BaNi2P2 (I4/mmm) by r2SCAN, from the Fermi surface => mean plasma frequency 4.96 eV
Ca$_2$Pt$_2$Si (#15), wavelength: 633, thickness: 10 by DFT-PBEsol => yellowness b* 3, chroma C* 4, share of sunlight that a flat surface absorbs 47 %, transmittance of daylight through a film 10 nm thick 34 %, width of the hyperbolic range of photon energy 0.00 eV, contrast of the reflectance between polarisations at 633 nm 29 points
RhZnSb (F-43m) by isotropic Eliashberg theory in PBEsol => superconducting temperature by isotropic Eliashberg theory 4.4 K
stannite Cu$_2$ZnSiTe$_4$ (#121) by HSE06 with spin-orbit coupling => excess of the least direct gap over the band gap by HSE06 with spin-orbit coupling 0.11 eV, narrowing of HSE06's band gap by spin-orbit coupling 0.23 eV
LiMn2Ni2P12 (Cm), no spin by DFT-r2SCAN => energy of formation -0.37 eV per atom
La$_4$Pt$_3$Si (#31) by DFT-r2SCAN => net moment 0.00 μB per atom
KC$_4$N$_3$ (#59) by DFT-r2SCAN (remark: without LO-TO splitting) => top optical phonon 2285 cm⁻¹
NaPaN2 (I41/amd) by DFT-r2SCAN => volume 14.9 Å³ per atom
K$_2$Hf(BO$_3$)$_2$ (#147) by DFT-r2SCAN => net moment 0.00 μB per atom
Cs$_2$YbF$_4$ (#139) by DFT-r2SCAN => density 5.48 g/cm³, energy above competing phases -5 meV/atom, cohesive energy 4.38 eV/atom, states at Fermi level 0.43 per eV per atom
AcIrH$_3$ (#221) by DFT-r2SCAN => volume 11.9 Å³ per atom
CsInMo$_2$O$_8$ (#148) by DFT-r2SCAN => net moment 0.00 μB per atom
AgHg2Te2I (Imm2) by HSE06+D3 => energy of formation -0.17 eV per atom
TiNiPt$_2$ (#123), element: Ni by r2SCAN, with a core hole => mean Ni 2p3/2 binding energy with a core hole 852.47 eV, range of the Ni 2p3/2 binding energies over the sites 0.00 eV
GaAl$_3$O$_6$ (#146) by DFT-r2SCAN => mean electron mass 0.41 electron masses
SrMg$_2$Ge$_2$ (#139) by DFT-r2SCAN => density 4.00 g/cm³, cohesive energy 3.12 eV/atom, states at Fermi level 0.229 per eV per atom